Simulation summary

formula	system	theory	remark	Et − Ev (0/-1), Si [eV]
O vacancy with added Cl near the interface of HfO₂/SiO₂ on Si(001)	0.1 Å into the amorphous SiO2 from interface 1, the upper (001) face of Si against SiO2	r²SCAN	one site in one model; one charge is only metastable; the passivant doesn't stay bonded at the defect; its rebonding leaves an atom further out short of a bond; its depth differs with its charge; the same calculation in HSE06 missed its lab check	-1.71